DFT results

crystal & space group & case & functional & lowest optical phonon at the zone centre (negative if imaginary) [cm⁻¹] \\
\hline
B$_{2}$NP & C2/m, no. 12 & - & rVV10 & 39.18 \\
IrCo$_{2}$NiGe$_{2}$ & P$\bar{4}$m2, no. 115 & - & SevenNet-l3i5 (machine-learned potential) & 85.12 \\
L12 Ag$_{3}$In & - & +0.5% biaxial strain in the (110) plane & PBEsol & 95.19 \\
InGa$_{2}$P$_{2}$As & P3m1, no. 156 & at 6 GPa & GFN1-xTB (tight binding) & 22.67 \\
Zn$_{6}$SeS$_{2}$Te$_{3}$ & P31m, no. 157 & +0.8% biaxial strain in the (0001) plane & Stillinger-Weber (force field) & 80.94 \\
Sc$_{2}$PtPd & Fm$\bar{3}$m, no. 225 & - & PET-OMAD-S (machine-learned potential) & 69.35 \\
Li$_{4}$Cl$_{3}$Br & Cmmm, no. 65 & -3% uniaxial strain along [100], other dimensions held & revPBE & 80.95 \\
SnGe$_{2}$Si$_{3}$N$_{8}$ & Pm, no. 6 & - & PET-OMat-S (machine-learned potential) & 90.31 \\
CdHgSe$_{2}$ & P3m1, no. 156 & -2.4% uniaxial strain along [1-100] & Stillinger-Weber (force field) & 58.28 \\
GaBP2 & R3m & +1.6% biaxial strain in the (0001) plane, other dimensions held & PET-OMat-S (machine-learned potential) & 129.6 \\
InGa3Se3S & P3m1 & - & PET-MAD-S 1.6+D3(BJ) (machine-learned potential) & 20.17 \\
InAlO3 & R3c & +0.75% biaxial strain in the (0001) plane & PBEsol & 142.4 \\